At the r2SCAN level, AgH2F3 (#15) shows a principal EFG component Vzz at the Ag site of 5.87 ×10²¹ V/m², an EFG asymmetry (Ag) of 0.13, a principal EFG component Vzz at the H site of 1.64 ×10²¹ V/m², an EFG asymmetry (H) of 0.08, a magnitude of CQ(H) of 0.113 MHz and a highest H NQR frequency of 0.087 MHz.